Calculated properties

Compound; Space group; System; Functional; Result
PbSnS2; P-1, triclinic; -; HSE06; calculated gap between filled and empty levels 0.193 eV
Ba4AgZn; P4/mmm, tetragonal; cadmium substitutional on zinc, 1 of 4 replaced; PBEsol; density of states within about 0.4 eV of the Fermi level 1.017 states/eV per atom